Computed values

According to HISS, the (100) face of GeSi5VW2 [Fmm2] (6.8 Å film) has a computed energy band gap of 0.00 eV.